| Compound | Space group | Method | Remark | Energy of mixing from Nb3S and Nb3Se in the Pm-3n structure [meV/atom] |
|---|---|---|---|---|
| Nb12Se3S | Fm-3 | MS-PBEl | doubtful: it includes the strain energy of another functional's geometry | 2.733 |